Simulation summary

Formula  Symmetry  Method  Remark  Result
HgSiSe  Pmn21  HSE03  doubtful: it relaxed to a cell whose proportions differ from the given one's by over 8%  V/N 26 Å^3/atom
Nb2Ti  No. 227  DFT (r2SCAN)  -  electronic density of states near the Fermi level (within about 0.2 eV) 2.003 states/eV per atom; ħω_p (directional average) 4.339 eV; orientation-averaged ρλ product 6.834 10⁻¹⁶ Ω m²